r2SCAN+U gives Mn3O2F6 (space group Pc) a mean Bader charge on manganese atoms of 2.05 e, a mean Bader charge on oxygen atoms of -1.06 e and a mean Bader charge on fluorine atoms of -0.67 e. r²SCAN predicts that ZrTiIr2 (space group P4/mmm) has a mean Bader charge on zirconium atoms of 1.56 e, a mean Bader charge on titanium atoms of 1.59 e and a mean Bader charge on iridium atoms of -1.57 e. r2SCAN+U predicts that CrIrO4 (space group Cmmm) has a mean Bader charge on chromium atoms of 1.98 e, a mean Bader charge on iridium atoms of 2.02 e and a mean Bader charge on oxygen atoms of -1.00 e. r²SCAN predicts that SrZr6O2F22 (space group P63mc) has a mean Bader charge on strontium atoms of 1.79 e, a mean Bader charge on zirconium atoms of 2.89 e, a mean Bader charge on oxygen atoms of -1.25 e and a mean Bader charge on fluorine atoms of -0.76 e. r2SCAN+rVV10 predicts that RaSnS3 (space group Pnma) has a mean Bader charge on radium atoms of 1.52 e, a mean Bader charge on tin atoms of 1.68 e and a mean Bader charge on sulfur atoms of -1.07 e. r²SCAN gives Zr3NiIr2InGa2 (space group Amm2) a mean Bader charge on zirconium atoms of 1.67 e, a mean Bader charge on nickel atoms of -0.87 e, a mean Bader charge on iridium atoms of -1.93 e, a mean Bader charge on indium atoms of -0.07 e and a mean Bader charge on gallium atoms of -0.10 e. r2SCAN+U gives Ca2MnAl2Si3O13 (space group P2_1/m) a mean Bader charge on calcium atoms of 1.64 e, a mean Bader charge on manganese atoms of 2.08 e, a mean Bader charge on aluminum atoms of 2.59 e, a mean Bader charge on silicon atoms of 3.32 e and a mean Bader charge on oxygen atoms of -1.58 e. r2SCAN+U gives AcMoO4 (space group I41/a) a mean Bader charge on actinium atoms of 2.38 e, a mean Bader charge on molybdenum atoms of 2.52 e and a mean Bader charge on oxygen atoms of -1.23 e. r2SCAN+U gives NaAgNpCl6 (space group P-31c) a mean Bader charge on sodium atoms of 0.88 e, a mean Bader charge on silver atoms of 0.69 e, a mean Bader charge on neptunium atoms of 2.35 e and a mean Bader charge on chlorine atoms of -0.65 e. r²SCAN gives ThIr2Ge2 (space group P4/nmm) a mean Bader charge on thorium atoms of 1.95 e, a mean Bader charge on iridium atoms of -1.21 e and a mean Bader charge on germanium atoms of 0.24 e. r²SCAN gives Ca6Al2N (space group I4/mmm) a mean Bader charge on calcium atoms of 1.24 e, a mean Bader charge on aluminum atoms of -2.45 e and a mean Bader charge on nitrogen atoms of -2.05 e. r2SCAN+rVV10 gives Cs3Sb2I9 (space group P63/mmc) a mean Bader charge on cesium atoms of 0.85 e, a mean Bader charge on antimony atoms of 1.04 e and a mean Bader charge on iodine atoms of -0.51 e. r²SCAN predicts that Sc4IrBi (space group P2_1/m) has a mean Bader charge on scandium atoms of 1.22 e, a mean Bader charge on iridium atoms of -2.97 e and a mean Bader charge on bismuth atoms of -1.91 e. r2SCAN+rVV10 gives NaPbBi (space group Cmc2_1) a mean Bader charge on sodium atoms of 0.81 e, a mean Bader charge on lead atoms of -0.11 e and a mean Bader charge on bismuth atoms of -0.70 e. r²SCAN gives TiNiGa (space group P6_3/mmc) a mean Bader charge on titanium atoms of 1.28 e, a mean Bader charge on nickel atoms of -0.85 e and a mean Bader charge on gallium atoms of -0.43 e. r2SCAN+rVV10 gives Ba3Si4As6 (space group P2_1/m) a mean Bader charge on barium atoms of 1.37 e, a mean Bader charge on silicon atoms of 0.92 e and a mean Bader charge on arsenic atoms of -1.30 e. r2SCAN+U predicts that Y4NiCr3O12 (space group P-1) has a mean Bader charge on yttrium atoms of 2.24 e, a mean Bader charge on nickel atoms of 1.32 e, a mean Bader charge on chromium atoms of 1.91 e and a mean Bader charge on oxygen atoms of -1.34 e. r2SCAN+rVV10 predicts that BaBr3 (space group P2_1/m) has a mean Bader charge on barium atoms of 1.58 e and a mean Bader charge on bromine atoms of -0.53 e. r2SCAN+rVV10 gives RbTaCl6 (space group R-3m) a mean Bader charge on rubidium atoms of 0.90 e, a mean Bader charge on tantalum atoms of 2.63 e and a mean Bader charge on chlorine atoms of -0.59 e. r²SCAN predicts that CoNi2 (space group I4/mmm) has a mean Bader charge on cobalt atoms of 0.16 e and a mean Bader charge on nickel atoms of -0.08 e. r2SCAN+U predicts that PbNiPdO4 (space group Imma) has a mean Bader charge on lead atoms of 1.42 e, a mean Bader charge on nickel atoms of 1.31 e, a mean Bader charge on palladium atoms of 1.42 e and a mean Bader charge on oxygen atoms of -1.04 e. r²SCAN gives CuAgAuZn3 (space group P21/m) a mean Bader charge on copper atoms of -0.11 e, a mean Bader charge on silver atoms of -0.06 e, a mean Bader charge on gold atoms of -0.48 e and a mean Bader charge on zinc atoms of 0.22 e. r²SCAN predicts that LuPb2 (space group I4/mmm) has a mean Bader charge on lutetium atoms of 1.39 e and a mean Bader charge on lead atoms of -0.70 e. r²SCAN gives TiFe3 (space group Cmcm) a mean Bader charge on titanium atoms of 1.22 e and a mean Bader charge on iron atoms of -0.41 e.